First-principles data

Sn4AuPdAg (space group P2/m, no. 10) | MS-PBEl (remark: doubtful: it includes the strain energy of another functional's geometry) | alloy formation enthalpy from the R-3m parent compounds Pd2AuSn4 and Ag2AuSn4 5.733 meV per atom